| crystal | case | theory | remark | quadrupole coupling C_Q of ¹⁷O [MHz] |
|---|---|---|---|---|
| amorphous InGaZnO4 | O atom (bonded to 1 Ga and 3 Zn; 3.66 Å from the defect) at an O vacancy holding one H (charge -1; as H on metal; the missing O was bonded to 2 In, 1 Ga and 1 Zn; nearest metals In at 1.6 Å, In at 2.0 Å, Zn at 2.2 Å, Ga at 3.3 Å and Ga at 3.4 Å) | HSE06 on r2SCAN geometries | such values missed their lab check; a learned potential made the glass; metals trap two of the electrons, and in HSE06 such forms are almost never as stable as charge +1 | -3.74 |